Simulation summary

Si9C in Imm2, +6.75% shear strain between [001] and [010]
functional: LDA
density of states N(E) averaged over approximately E$_F$ ± 0.2 eV: 0.053 states/eV per atom

MnP-type NiSi in Pnma
functional: LDA
density of states N(E) averaged over approximately E$_F$ ± 0.2 eV: 0.260 states/eV per atom

TiNbC$_2$ in No. 123
functional: PBEsol
density of states N(E) averaged over approximately E$_F$ ± 0.2 eV: 0.318 states/eV per atom
average band velocity magnitude at E$_F$: 6.427 10⁵ m/s

rock-salt TiN in No. 225
functional: PBEsol
density of states N(E) averaged over approximately E$_F$ ± 0.2 eV: 0.403 states/eV per atom